Simulation summary

Q: What does HSE06 on r²SCAN geometries give for an O atom (bonded to 1 In and 2 Zn; 2.86 Å from the defect) at interstitial H (charge +1; as a hydroxyl; nearest metals Zn at 2.4 Å, In at 2.7 Å, In at 2.7 Å, Zn at 2.9 Å and Zn at 3.0 Å) in In-Ga-Zn oxide (amorphous, 2:1:3 metal atomic ratio) (remark: such values missed their lab check; a learned potential made the glass)?
A: The nuclear quadrupole coupling constant C_Q of ¹⁷O is 5.32 MHz.

Q: What does r²SCAN give for an O atom (bonded to 3 In and 1 Ga at 1.89 to 2.40 Å) in amorphous In-Ga oxide (In:Ga = 2:1) (defect-free, quenched sample 8) (remark: such values missed their lab check; a learned potential made the glass)?
A: The nuclear quadrupole coupling constant C_Q of ¹⁷O is 1.53 MHz and the quadrupole asymmetry parameter η is 0.86.